Simulation summary

## amorphous In-Zn oxide (In:Zn = 1:2), O atom (bonded to 3 In and 1 Zn; to 2 In and 2 Zn without the defect; 3.70 Å from the defect) at interstitial H (charge -1; as a hydroxyl; nearest metals Zn at 2.5 Å, Zn at 2.5 Å, Zn at 2.7 Å, In at 2.9 Å and Zn at 3.1 Å)
HSE06 on r2SCAN geometries results
remark: such values missed their lab check; a learned potential made the glass; it may ionize in a larger cell; metals trap two of the electrons, and in HSE06 such forms are almost never as stable as charge +1; includes a lasting rearrangement of the glass
quadrupole coupling C_Q of ¹⁷O: 6.13 MHz